Simulation summary

Formula & System & Theory & Remark & Lattice thermal conductivity at 300 K (with only the defect's force-constant change, as if it had no mass) [W/(m K)] \\
\hline
4H-SiC & P interstitial, 4H phase, 1 × 10^20 cm^-3 of defects with charge +1, ignoring scattering by free carriers, mean over crystal directions & HSE06 (partly with r²SCAN force constants) + T-matrix and Boltzmann transport & the same calculation in r2SCAN missed its lab check on dopants that give free carriers; the defect's scattering is probably a little low; from a small supercell, whose images affect the defect strongly & 175 \\